Simulation summary

According to r²SCAN, Hf0.5Zr0.5O2:Ce (Pca2₁, Ce on 12.5% of cation sites) (epitaxially strained to the (001) plane of the polar phase at +2% biaxial strain, in its own lowest-energy orientation, single Hf14Zr14Ce4O64 SQS) (remark: not checked against measurements) has a shortest edge length of the pseudo-cubic unit cell of 5.049 angstrom, an intermediate pseudocubic lattice parameter of 5.207 angstrom and a largest of the three pseudocubic cell lengths of 5.411 angstrom.

According to HSE, Ca/Mo co-substituted ZrO2 (monoclinic, P21/c) with cation fractions of 6.25% and 6.25%, respectively (stress-free, Zr28Ca2Mo2O64 SQS supercell, one configuration) (remark: not checked against measurements) has a shortest edge length of the pseudo-cubic unit cell of 5.153 angstrom, an intermediate pseudocubic lattice parameter of 5.194 angstrom and a largest of the three pseudocubic cell lengths of 5.341 angstrom.

At the DFT-LDA level, Ti-doped orthorhombic Pbcn Hf0.75Zr0.25O2 with 6.25% of cation sites doped (stress-free, Hf23Zr7Ti2O64 SQS supercell, one configuration) (remark: not checked against measurements) shows a shortest edge length of the pseudo-cubic unit cell of 4.891 angstrom, an intermediate pseudocubic lattice parameter of 5.118 angstrom and a largest of the three pseudocubic cell lengths of 5.597 angstrom.

According to DFT-LDA, antipolar orthorhombic (Pbca) Hf0.5Zr0.5O2 with La on 6.25% of the cation sites and H on 3.12% of the anion sites (stress-free, one quasi-random Hf15Zr15La2O62H2 cell) (remark: not checked against measurements) has a shortest edge length of the pseudo-cubic unit cell of 5.000 angstrom, an intermediate pseudocubic lattice parameter of 5.051 angstrom and a largest of the three pseudocubic cell lengths of 5.214 angstrom.